Calculated properties

divanadium nitride (space group P-31m), Mg interstitial migration / PBEsol on r²SCAN geometries (remark: not checked against measurements) / migration barrier (in all three dimensions): 0.88 eV / solution energy at the highest saddle (against bulk Mg): 7.69 eV / energy of the true interstitial above the lowest form, where it takes a host atom's site: 0.20 eV / migration barrier as a true interstitial, never resting on a host atom's site: 0.68 eV
bulk AlF3 (space group R-3c), etch reaction AlF3(s) + 3 Hacnac(g) → Al(acnac)3(g) + 3 HF(g) (acnac = 4-iminopent-2-en-2-olate) / RPBE//r²SCAN+rVV10 (remark: only r2SCAN+rVV10 has a lab check's verdict) / overall reaction energy per atom removed: 2.38 eV
α-cristobalite SiO2 (101) with silanol number αOH = 4.9 nm⁻² (single silanols), surface O atom (bonded to Si, and to Ni of the adsorbate; accepting an H bond from O; level with the adsorbate-free surface's top heavy atom) beside the adsorbed product of the step O-H* + Ni(iPr-amd)2 → O-Ni(iPr-amd)* + HiPr-amd (iPr-amd = N,N'-diisopropylacetamidinato), coverage 0.61 × 10¹⁴ cm⁻² / r²SCAN+rVV10 (remark: the product may have lower forms) / bond length O-Si: 1.60 Å / bond length O-Ni (to the adsorbate): 1.85 Å / hydrogen-bond length from H to its acceptor (accepted from O): 2.30 Å
polar orthorhombic Hf0.5Zr0.5O2 (space group Pca2_1) with 3.12% of the cations replaced by Al and 1.56% of the anions replaced by H, stress-free cell, one SQS of composition Zr16Hf15AlO63H, uniform +P to -P reversal, polar ↔ spacer layers / DFT-r2SCAN (remark: not checked against measurements; another path to the same state is lower) / switching barrier: 76.3 meV per formula unit
monoclinic zirconium(IV) oxide (space group P2_1/c), O-site C (C_{O}), orientation average for 1×10²⁰ defects per cm³ of charge -2 on 3-coordinated O sites, excluding phonon scattering by free carriers / HSE06 (partly with r²SCAN force constants) + T-matrix and Boltzmann transport (remark: the same calculation in r2SCAN missed its lab check on dopants that give free carriers; the defect's scattering is probably a little low; the host's anharmonic force constants fit less well than usual) / lattice thermal conductivity at 200 K: 13.6 W/(m K) / lattice thermal conductivity at 400 K: 7.11 W/(m K) / lattice thermal conductivity at 600 K: 5.06 W/(m K)
a single Ga adatom on Hf(0001) / DFT-PBEsol (remark: the same calculation in r2SCAN+rVV10 missed its lab check on metal adatoms) / adsorption energy from the free atom (negative if bound): -3.578 eV
ferroelectric LiTaO3 (space group R3c), Sr on Ta's site / DD-RSH-CAM / transition level above valence band (+3/+1): 2.13 eV / transition level below conduction band (+3/+1): 4.41 eV / transition level above valence band (+1/-3): 2.59 eV / transition level below conduction band (+1/-3): 3.95 eV
I-loss channel forming ReI4⁻ in DEA to gaseous ReI5 / CCSD(T)//ωB97X-D3(BJ) (remark: not checked against measurements; a large triples correction) / thermochemical threshold energy at 0 K: -2.09 eV
amorphous Ga-Zn mixed oxide with a molar Ga-to-Zn ratio of 1:5, Ga atom (bonded to 4 O; 2.94 Å from the defect) at an O vacancy (charge +2; the missing O was bonded to 4 Zn; nearest metals Zn at 1.9 Å, Zn at 2.0 Å, Zn at 2.3 Å, Zn at 2.4 Å and Ga at 2.9 Å) / HSE06 on r²SCAN geometries (remark: such values missed their lab check; a learned potential made the glass) / quadrupole coupling C_Q of ⁷¹Ga: 18.4 MHz
N replacing O, with added H, close to the interface of the a-SiO2/a-InGaZnO4 heterostructure, model no. 2, at a depth of 6.4 Å in amorphous InGaZnO4 from interface 1 / HISS (remark: one site in one model; a metastable level in HSE06; the glass itself may hold the carrier; the same calculation in HSE06 missed its lab check) / transition level above valence band of amorphous InGaZnO4 (+2/+1): 0.91 eV
polar orthorhombic Hf0.5Zr0.5O2 with Ti substituting for 12.5% of the cations, film orientation (111), biaxial strain -2%, one Hf14Zr14Ti4O64 SQS, switching path: uniform, polar ↔ spacer layer swap / DFT-PBEsol (remark: not checked against measurements) / switching barrier: 43.2 meV per formula unit / energy of the reversed state relative to the start, with the dopants left in place: -0.7 meV per formula unit / spontaneous polarization (half the charge switched along c): 60.2 μC/cm²
a-In–Ga–Zn–O with cation ratio In:Ga:Zn = 1:3:2, Ga atom (bonded to 4 O at 1.84 to 1.88 Å), defect-free, melt-quenched sample 8 / LAK on r²SCAN geometries (remark: such values missed their lab check; a learned potential made the glass) / quadrupole coupling C_Q of ⁷¹Ga: 18.4 MHz
gaseous SnCl2Br2, name: dibromodichlorotin / binary-encounter-Bethe (BEB) theory on G0W0 levels//ωB97X-D3(BJ) (remark: not checked against measurements) / total electron-impact ionization cross section at 100 eV: 17.0 Å² / total electron-impact ionization cross section at 200 eV: 12.8 Å² / total electron-impact ionization cross section at 500 eV: 7.15 Å² / total electron-impact ionization cross section at 1000 eV: 4.25 Å²
ordered In0.75Al0.25As (space group P-43m), interstitial Li atom (Li_{i}), ordered alloy / r²SCAN+rVV10 with HSE06 band edges (remark: a lower state may be missing) / highest stable charge: 1 e / lowest stable charge: 0.00 e
clean Al(111), surface Al atom (bonded to 9 Al, and to I of the adsorbate; 0.2 Å above the adsorbate-free surface's top heavy atom; one of 2 alike) beside intact adsorbed SiH2I2, coverage 0.91 × 10¹⁴ cm⁻² / PBEsol ΔSCF on r²SCAN+rVV10 geometries (remark: its lab check passed, but had no case like this) / core-level Al 2p3/2 binding energy (from the Fermi level, calibrated to one measured line): 72.95 eV / core-level Al 2p3/2 binding-energy shift (relative to the substrate's own line): 0.31 eV
Li-substituted ZnSe (F-43m, 3.12% Li occupancy on the Zn site, 6.9×10²⁰ cm⁻³), periodic neutral impurities, r2SCAN lattice of the undoped host, spin-orbit coupling neglected / LAK on r²SCAN geometries (remark: the same calculation in HSE06 missed its lab check) / computed change in the band gap (undoped host with as many holes in jellium): 0.013 eV / rise of the absorption edge (undoped host with as many holes in jellium): 0.282 eV / optical effective mass (undoped host with as many holes in jellium): 0.721 m_e / unscreened plasma energy (undoped host with as many holes in jellium): 1.15 eV